DFT results

crystal  symmetry  method  remark  result
Ga₄Pt₃Y  No. 123  PET-OMat-S (machine-learned potential)  without LO-TO splitting  ω_max(Γ) 196 cm⁻¹
Hg₄SSeTe₂  No. 121  mTASK  -  computed bandgap 0.00 eV
Al₂YZn₂  No. 139  PBEsol  -  ρ0λ within the basal plane 15.93 10⁻¹⁶ Ω m²; ρλ along the c-axis 24.77 10⁻¹⁶ Ω m²; νH 0.242; longitudinal sound speed in the polycrystalline material 5.666 km/s; S-wave velocity of the polycrystalline material 3.307 km/s; Debye temperature derived from elastic moduli 417.9 K
Ca₂SSe  No. 166  HSE06  -  computed Eg^dir 3.997 eV